Computed values

DFT-LDA run on ZnGa2SnO6 (space group R3), +2% uniaxial strain along [11-20] (remark: doubtful) finished: hole mass (harmonic mean over directions) = 1.988 m_e
mBEEF run on CoPtAl2 (space group P21) finished: density of states within about 0.2 eV of the Fermi level = 0.222 states/eV per atom, spin polarisation near the Fermi level = -12.13 %, largest spin moment on one atom = 1.196 μB
r²SCAN run on Nb5WCo4 (space group P4/mmm) finished: bulk modulus = 221 GPa
GGA-PBEsol run on K2InBiI6 (space group R3) (remark: without LO-TO splitting) finished: highest zone-center phonon frequency = 107 cm-1